Computed values

diamond (carbon), O-Mg pair (O$_{\mathrm{C}}$–Mg$_{\mathrm{C}}$), charge -1, spin 1/2, about Cs symmetry, nucleus: C with 3 C at 1.48 to 1.50 Å and 1 Mg at 2.55 Å, with the most spin by DD-PBE0 on HSE06 geometries → isotropic ¹³C hyperfine coupling constant 140 MHz, dipolar part of the ¹³C hyperfine interaction, (A∥ − A$_{iso}$)/2 76.6 MHz, site spin magnetisation (Voronoi-cell integration) 0.647 electrons
alpha-quartz silicon dioxide, Zr-C pair (Zr$_{\mathrm{Si}}$–C$_{\mathrm{O}}$), charge +1, spin 1/2, about C1 symmetry, nucleus: C with 1 O at 1.35 Å, 1 Si at 1.82 Å and 1 Zr at 2.13 Å, part of the defect and with the most spin by PBEsol on HSE06 geometries (remark: a lower, rearranged state exists) → isotropic ¹³C hyperfine coupling constant 46.9 MHz, dipolar part of the ¹³C hyperfine interaction, (A∥ − A$_{iso}$)/2 48.8 MHz, site spin magnetisation (Voronoi-cell integration) 0.571 electrons
4H-silicon carbide, Sc-Mg pair (Sc$_{\mathrm{Si}}$–Mg$_{\mathrm{Si}}$), 4H polytype, charge +1, spin 2, on the hexagonal site of Si and the quasi-cubic site of Si, about Cs symmetry, nucleus: C with 3 Si at 1.85 to 1.86 Å and 1 Mg at 2.15 Å, 6.63 Å from the atom with the most spin by PBEsol on HSE06 geometries (remark: the ground state is unsure; not a gapped ground state in this method) → isotropic ¹³C hyperfine coupling constant 6.50 MHz, dipolar part of the ¹³C hyperfine interaction, (A∥ − A$_{iso}$)/2 6.77 MHz, site spin magnetisation (Voronoi-cell integration) 0.324 electrons
α-aluminum oxide in R$\bar{3}$c, Ga-C pair (Ga$_{\mathrm{Al}}$–C$_{\mathrm{O}}$), charge +1, spin 1/2, about C1 symmetry, nucleus: C with 1 O at 1.52 Å, 2 Al at 1.94 to 2.04 Å and 1 Ga at 2.01 Å, part of the defect and with the most spin by r²SCAN on HSE06 geometries (remark: this charge is never the stable one; in a test radical the isotropic part was over 25% off the all-electron value) → isotropic ¹³C hyperfine coupling constant 126 MHz, dipolar part of the ¹³C hyperfine interaction, (A∥ − A$_{iso}$)/2 70.4 MHz